CsVOBrCl3 (space group P1), +2% biaxial strain in the (100) plane, other dimensions held / HSE06 / calculated smallest direct gap 2.241 eV
ZrFe4Au (space group F-43m), -1% biaxial strain in the (001) plane / r2SCAN / net moment 1.5 μB/atom